Simulation summary

compound	case	theory	remark	total IR intensity of their stretching modes after the reaction step (electric field normal to the surface) [km/mol]
hydroxylated α-cristobalite SiO2(101) (single silanols, 4.9 OH/nm²)	those unreacted O-H bonds that were held in place (2 per cell) around the step O-H* + Hf(OiPr)4 → O-Hf(OiPr)3* + iPrOH, computational cell 1.6 nm² in area	finite-field PBEsol	not checked against measurements; another conformer than in r2SCAN+rVV10; the product may have lower forms; each bond is taken as a local mode	22